DFT results

GGA-PBEsol predicts that AgAuC2O6 in R-3, rhombohedral (1 + 1 superlattice) has a volume per atom of 11.4 Å3/atom.
vdW-DF2 predicts that SrAg2Pd in Cmcm has a density of electronic states g(E) within roughly 0.4 eV on either side of the Fermi level of 0.340 states/eV per atom.
DFT-LDA predicts that Co4Al3Si in P4/mmm (remark: doubtful: it includes the strain energy of another functional's geometry) has an enthalpy of formation of -0.65 eV atom⁻¹.
HSE predicts that Hf3Se2Te4Ti3 in R32, rhombohedral (2 + 2 superlattice) has a computed band gap of 0.00 eV.
r²SCAN predicts that AlLaSeTe in Pm, monoclinic (1 + 1 superlattice) has an effective mass of electrons of 0.41 m_e.
r²SCAN predicts that Cu4La2NiPt in Pm, monoclinic (1 + 1 superlattice) has an enthalpy of formation of -0.37 eV atom⁻¹.
r²SCAN gives Ta4Nb2Mo3W3 in R-3m (2 + 2 superlattice) an enthalpy of formation of 0.04 eV atom⁻¹.
TM predicts that Fe2GeMn in P4/mmm, tetragonal has a computed band gap of 0.00 eV.